crystal, symmetry, system, functional, remark, result
BaCuInMg2, Fmm2, -, DFT-LDA, doubtful: the cell's symmetry or starting geometry may have kept it from a lower structure, electronic density of states near the Fermi level (within about 0.4 eV) 0.726 states/eV per atom
IrRuSi2Sr, I-4m2, -, HSE06 hybrid DFT, -, electronic density of states near the Fermi level (within about 0.4 eV) 0.314 states/eV per atom
Fe2CoNi4, I4/mmm, "Ru substituting for Fe, 10% Ru", DFT (PBEsol), -, electronic density of states near the Fermi level (within about 0.4 eV) 1.363 states/eV per atom; DOS spin polarization near EF -29.57 %; total magnetic moment per cell 39.56 Bohr magnetons; largest single-site spin moment (m_max) 2.412 Bohr magnetons
Al6RhZn2, P31m, -, HISS, -, electronic density of states near the Fermi level (within about 0.4 eV) 0.272 states/eV per atom
Au2SnBi2, P-1, "Cd substituting for Au (7-fold site), 1 in 12", DFT (PBEsol), -, electronic density of states near the Fermi level (within about 0.4 eV) 0.459 states/eV per atom
Nb2Ni3Si, P63/mmc, -, HSE06 hybrid DFT, -, electronic density of states near the Fermi level (within about 0.4 eV) 0.941 states/eV per atom
HfV4Zr, F-43m, -, SCAN+rVV10, -, electronic density of states near the Fermi level (within about 0.4 eV) 1.846 states/eV per atom
SnTi3, Pm-3m, "Zn_Sn, sublattice concentration 1/8", r2SCAN meta-GGA, -, electronic density of states near the Fermi level (within about 0.4 eV) 1.321 states/eV per atom
AlGa3La2Pd4, C222, "Ni_Pd (site 1 of 3), sublattice concentration 1/12", DFT (PBEsol), -, electronic density of states near the Fermi level (within about 0.4 eV) 0.668 states/eV per atom
MgSiYb, Pnma, "Cd_Mg, sublattice concentration 1/8", mBEEF, -, electronic density of states near the Fermi level (within about 0.4 eV) 0.087 states/eV per atom
TaWSSe3, P3m1, "Ga substituting for W (next to 6 Se), 1 in 6", r²SCAN+D3(BJ), -, electronic density of states near the Fermi level (within about 0.4 eV) 0.481 states/eV per atom
As4Cu3PtSr2, P-4m2, "Pb_As (site 2 of 3), doped with 25% lead", HSE06 hybrid DFT, -, electronic density of states near the Fermi level (within about 0.4 eV) 0.279 states/eV per atom